formula; symmetry; case; method; remark; result
NbSTe; R3m; -; r2SCAN+rVV10; doubtful: it includes the strain energy of another functional's geometry; formation energy -0.87 eV atom⁻¹
GeC; -; two-dimensional crystal; LDA; -; electron affinity 3.01 eV